DFT results

Mo4Pt3Ag (space group Cmm2), neutral N interstitial, 32-atom cell
functional: DFT (LDA)
density of electronic states g(E) within roughly 0.4 eV on either side of the Fermi level: 0.663 states/eV per atom

HfMoSi4 (space group P4/mmm, tetragonal), neutral V_Si defect (9-fold site), 24-atom supercell
functional: hybrid DFT (HSE06)
density of electronic states g(E) within roughly 0.4 eV on either side of the Fermi level: 0.261 states/eV per atom